First-principles data

[PBEsol] MoWSi₄ (space group Imma, orthorhombic): cell parameter a = 4.521 Å, length of lattice vector b = 7.818 Å, unit-cell parameter c = 9.042 Å, calculated density = 8.150 g/cm^3, mean nearest-neighbour distance = 2.589 Å, separation of the closest pair of atoms = 2.578 Å